Σ5 (740)/(810)[001] asymmetric tilt grain boundary in diamond-cubic Si by hybrid DFT (HSE06) (remark: not checked against measurements) => work of separation 2.86 J/m²
Σ19 [11̄0] symmetric tilt boundary on (116) planes in face-centered cubic Al by DFT (r2SCAN) (remark: not checked against measurements; a lower structure may exist; the cut leaves faces that lie above the crystal's plain ones) => work of separation 1.74 J/m²
[12̄10] symmetric tilt grain boundary with (101̄3) boundary plane in hcp Ru by RPBE (remark: not checked against measurements) => work of separation 4.96 J/m²
fcc gold bicrystal with a Σ3 (111) symmetric tilt boundary, common axis [11̄0] by RPBE (remark: not checked against measurements) => work of separation 1.05 J/m²
Σ = 17 symmetrical [11̄0] tilt boundary on the (223) plane in f.c.c. copper by DFT (PBEsol) (remark: not checked against measurements; may depend on the cell's size) => work of separation 2.92 J/m²
Σ89 (994)[1-10] symmetric tilt grain boundary in bcc W by DFT (PBEsol) (remark: not checked against measurements) => work of separation 4.96 J/m²
Σ33 (225)[1-10] symmetric tilt grain boundary in rock-salt TiN by DFT (PBEsol) (remark: not checked against measurements) => work of separation 2.88 J/m²
Σ = 25 [001] symmetrical tilt boundary with a (710) boundary plane in b.c.c. molybdenum by RPBE (remark: not checked against measurements) => work of separation 4.44 J/m²
(224̄3) TB in WC (WC type) by DFT (PBEsol) (remark: not checked against measurements) => work of separation 4.78 J/m²
Σ53 (6-41)[11-2] symmetric tilt grain boundary in fcc Ir by DFT (PBEsol) (remark: not checked against measurements) => work of separation 4.95 J/m²
Σ37 (743)[-111] symmetric tilt grain boundary in bcc Nb by DFT (PBEsol) (remark: not checked against measurements; may depend on the cell's size) => work of separation 4.41 J/m²
FCC Ag symmetric tilt grain boundary (Σ33, rotation axis [11̄0], GB plane (225)) by DFT (r2SCAN) (remark: not checked against measurements; a lower structure may exist; the work of separation may be too high; may not be converged; may depend on the cell's size) => work of separation 1.77 J/m²
Σ19 (32-50)[0001] symmetric tilt grain boundary in hcp Hf by RPBE (remark: not checked against measurements; the work of separation may be too high; may not be converged; may depend on the cell's size) => work of separation 3.02 J/m²
fcc rhodium bicrystal with a Σ3 (111) symmetric tilt boundary, common axis [11̄0] by DFT (PBEsol) (remark: not checked against measurements) => work of separation 4.78 J/m²
Σ13 (31-40) twin boundary in WC-type TaN by DFT (PBEsol) (remark: not checked against measurements; a lower structure may exist) => work of separation 4.67 J/m²
Σ3 asymmetric tilt grain boundary joining (445̄) and (2̄2̄7) planes about a [11̄0] tilt axis in CsCl-type RuAl by DFT (PBEsol) (remark: not checked against measurements) => work of separation 4.85 J/m²
the Si-terminated fluorite CoSi2(111) / 8.2 S atoms per nm² / Si-terminated fluorite CoSi2(111) junction, listed from the bottom up, close-packed rows parallel, the two leads aligned by DFT (r2SCAN) (remark: this method missed its lab check; an idealized interface) => work of separation (at the weakest cut) 0.98 J/m²
[12̄10] symmetric tilt grain boundary with (303̄1) boundary plane in hcp Re by DFT (PBEsol) (remark: not checked against measurements; may depend on the cell's size) => work of separation 5.63 J/m²
(107)[010] symmetric tilt GB in C11b-structured WSi₂ by DFT (r2SCAN) (remark: not checked against measurements) => work of separation 3.17 J/m²
Σ35 (513)[11-2] symmetric tilt grain boundary in rock-salt HfN by DFT (r2SCAN) (remark: not checked against measurements) => work of separation 2.86 J/m²
the C49 ZrSi2(001) / 7.3 F atoms per nm² / C49 ZrSi2(001) junction, listed from the bottom up, close-packed rows parallel by DFT (r2SCAN) (remark: this method missed its lab check; an idealized interface; the parted faces rebuild; a lower structure may exist) => work of separation (at the weakest cut) 1.10 J/m²
Σ21 (4-21)[11-2] symmetric tilt grain boundary in fluorite NiSi2 by RPBE (remark: not checked against measurements) => work of separation 1.27 J/m²
Σ7 (321)[-111] symmetric tilt grain boundary in CsCl-type NiAl by RPBE (remark: not checked against measurements) => work of separation 2.44 J/m²
the (-113) twin boundary in monoclinic HfO2 by hybrid DFT (HSE06) (remark: not checked against measurements; may depend on the cell's size) => work of separation 1.73 J/m²